PET-OMAD-S (machine-learned potential) run on GeSnSTe (P21/m) finished: energy of formation = -0.3 eV/atom
SOGGA11 run on magnesium phosphide (C2/m) finished: mean electron mass = 0.42 m_e
DD-RSH-CAM run on C14H16Cl2N2O6 (P-1), under 1 GPa finished: calculated smallest direct gap = 4.165 eV
PBEsol+DMFT run on LaCoIr (Imma) finished: largest lasting moment of a d shell in the paramagnet = 0.505 μB, largest instantaneous moment of a d shell = 1.550 μB, mass enhancement of the quasiparticles = 1.602
r2SCAN meta-GGA run on CrIr2Sn (Fm-3m) (remark: doubtful: the cell is unstable against strain in DFT) finished: elastic constant C11 = 197.4 GPa, elastic constant C12 = 237.8 GPa, elastic constant C44 = 129.3 GPa
r2SCAN meta-GGA run on CoAu2CuBi2 (C2/m) finished: calculated band gap = 0.0 eV
r2SCAN meta-GGA run on TaMo8 (I4/mmm), +0.5% biaxial strain in the (100) plane finished: density of states within about 0.2 eV of the Fermi level = 0.520 states/eV per atom, energy relative to the unstrained cell = 1.105 meV/atom, mean in-plane stress, positive in tension = 2.549 GPa
r²SCAN+rVV10 run on Bi3SbTe6 (R-3m), ordered, space group R-3m, 17% unlike pairs finished: volume = 35 Å³/atom
r2SCAN meta-GGA run on TiFe2Si3 (Cmmm) finished: bulk modulus = 169 GPa
MACE-MPA-0+D3(BJ) (machine-learned potential) run on LiTlO (C2/m) finished: energy relative to the Pmmn structure = 57.29 meV/atom
PET-OMat-S (machine-learned potential) run on ZrNbGaC (P-6m2) finished: bulk modulus = 140 GPa
DFT-LDA run on V2CoMg (F-43m) finished: volume = 13 Å³/atom
DFT-LDA run on CaIn2O4 (I4/mmm) (remark: doubtful: it includes the strain energy of another functional's geometry) finished: energy of formation = -2.1 eV/atom
GGA-PBEsol run on Ti3MoIn2 (Cmmm) finished: elastic Debye temperature = 356.9 K
r2SCAN meta-GGA run on Pb2CdSnTe4 (P2/m) finished: calculated band gap = 0.0 eV
r2SCAN meta-GGA run on Cd2HfTiO6 (R3), +3% uniaxial strain along [0001] finished: calculated band gap = 3.4 eV